Computed values

Zr2Au3In3 (No. 38) was studied in SevenNet-l3i5 (machine-learned potential), where its formation energy from the elements equals -0.3 eV per atom.
In2NAs (No. 8) was studied in r²SCAN+rVV10 (remark: doubtful: it includes the strain energy of another functional's geometry), where its formation energy from the elements equals -0.1 eV per atom.
Within r²SCAN+D3(BJ)+SOC, ZrMoN2 (No. 187) is found to have a formation energy from the elements of -1.1 eV per atom.
Si3GeO8 (No. 5) was studied in PBE (remark: doubtful: it includes the strain energy of another functional's geometry), where its formation energy from the elements equals -2.5 eV per atom.
IrCo2 (No. 140) was studied in PBEsol, where its formation energy from the elements equals 0.4 eV per atom.
Tl2HgBiF6 (No. 225) was studied in revTPSS (remark: doubtful: it includes the strain energy of another functional's geometry), where its formation energy from the elements equals -1.7 eV per atom.
Within r2SCAN, In4P2BiSb (No. 160) is found to have a formation energy from the elements of -0.2 eV per atom.
CoSb6S2 (No. 189) was studied in LDA, where its formation energy from the elements equals 0.1 eV per atom.
Within SevenNet-0 (machine-learned potential), HfTaO4 (No. 123) is found to have a formation energy from the elements of -2.9 eV per atom.
Li2BaSrCl6 (No. 123) was studied in PET-MAD-S 1.6 (machine-learned potential), where its formation energy from the elements equals -2.5 eV per atom.
Within PET-OMAD-S (machine-learned potential), HfTa (Cmmm) is found to have a formation energy from the elements of 0.1 eV per atom.
SbAlN2 (No. 8) was studied in LDA (remark: doubtful: it includes the strain energy of another functional's geometry), where its formation energy from the elements equals -0.6 eV per atom.
InB2As3 (P-6m2) was studied in optB88-vdW, where its formation energy from the elements equals 0.4 eV per atom.
Zn6S4TeSe (No. 146) was studied in PBEsol, where its formation energy from the elements equals -0.7 eV per atom.
Within r2SCAN, rhombohedral BiFeO3 (R3c) (remark: doubtful: it includes the strain energy of another functional's geometry) is found to have a formation energy from the elements of -1.5 eV per atom.
Within PET-OMAD-S (machine-learned potential), B4N3Sb (No. 25) is found to have a formation energy from the elements of -0.2 eV per atom.
Within LDA, MgCaCl2Br2 (No. 8) (remark: doubtful: it includes the strain energy of another functional's geometry) is found to have a formation energy from the elements of -2.2 eV per atom.
Within revPBE, ZnSiAs2 (No. 160) (remark: doubtful: it includes the strain energy of another functional's geometry) is found to have a formation energy from the elements of -0.1 eV per atom. Experimentally, ZnSiAs2 (I-42d) has a formation enthalpy of -92.9 kJ/mol, or -0.241 eV/atom.
B8N7P (Cm) was studied in PBE, where its formation energy from the elements equals -0.9 eV per atom.
Fe9Cu3C5 (P-62m) was studied in PBE, where its formation energy from the elements equals 0.2 eV per atom.
Within r2SCAN, SrAl2ZrO6 (P4/mmm) is found to have a formation energy from the elements of -3.3 eV per atom.
Ga4Sb3P (P-43m) was studied in r2SCAN, where its formation energy from the elements equals -0.3 eV per atom.
Pd4C (Pm-3m) was studied in PBE, where its formation energy from the elements equals 0.2 eV per atom.
Al6O (No. 166) was studied in MACE-MPA-0 (machine-learned potential), where its formation energy from the elements equals -0.5 eV per atom.
Na2VF6 (No. 12) was studied in PBE, where its formation energy from the elements equals -2.8 eV per atom.
Mg2Cd2S3Se (Cmmm) was studied in PET-OMAD-S (machine-learned potential), where its formation energy from the elements equals -1.0 eV per atom.
Within LAK, ZrTaSnSe6 (No. 156) (remark: doubtful: it includes the strain energy of another functional's geometry) is found to have a formation energy from the elements of -0.8 eV per atom.
La2Mn2RhSi5 (No. 72) was studied in PBE, where its formation energy from the elements equals -0.6 eV per atom.
La2Co2AlAs (No. 99) was studied in PET-OMat-S (machine-learned potential), where its formation energy from the elements equals -0.6 eV per atom.
ReSeTe (No. 187) was studied in PBEsol (remark: doubtful: it includes the strain energy of another functional's geometry), where its formation energy from the elements equals 0.1 eV per atom.
Within PET-OMat-S (machine-learned potential), GaRu2Al (No. 225) is found to have a formation energy from the elements of -0.4 eV per atom.
Sr2TiRuO6 (P4/mmm) was studied in PBEsol (remark: doubtful: it includes the strain energy of another functional's geometry), where its formation energy from the elements equals -2.6 eV per atom.